Calculated properties

| Crystal | Symmetry | Case | Method | Result |
|---|---|---|---|---|
| (110) MnCo surface | Pm$\bar{3}$m, cubic | d$_{slab}$ = 7.9 Å | optB86b-vdW | computed bandgap energy 0.00 eV |
| 4Hb-tantalum(IV) selenide | - | sheet, 1L | rev-vdW-DF2 | work function Φ 4.87 eV |
| PtTe | R$\bar{3}$m, rhombohedral | $\mathrm{Br_{Te}}$, site fraction 1/14 | r2SCAN+D3(BJ) | electronic density of states near the Fermi level (within about 0.4 eV) 0.420 states/eV per atom |
| (010) Sc$_{2}$Pt$_{3}$Si$_{2}$ surface | Pbam, orthorhombic | d$_{slab}$ = 8.7 Å | PBE | electronic density of states near the Fermi level (within about 0.2 eV) 0.501 states/eV per atom |